Computed values

Calculations on a Cu_Hf center in monoclinic HfO2 (P21/c) (M_tot = 2 μ_B at q = -1, M_tot = 1 μ_B at q = -2, metastable state at q = -1) with HISS (remark: such barriers missed their lab check, and real ones can be far lower) yield a classical activation energy for electron capture at charge -1, from the CC diagram of 1.72 eV and a Marcus barrier for electron capture in charge state -1 of 1.76 eV.
With DD-r²SCAN, we obtain for the Si_N–V_N center in β-Si3N4 (3-fold Si-coordinated N site (mean distance 1.74 Å) and 3-fold Si-coordinated N site (mean distance 1.74 Å), total magnetic moment 1 μB for q = -1 and 0 μB for q = -2) (remark: one charge is never the lowest (negative U); such barriers missed their lab check, and real ones can be far lower) a classical activation energy for electron capture at charge -1, from the CC diagram of 1.74 eV and a Marcus barrier for electron capture in charge state -1 of 1.07 eV.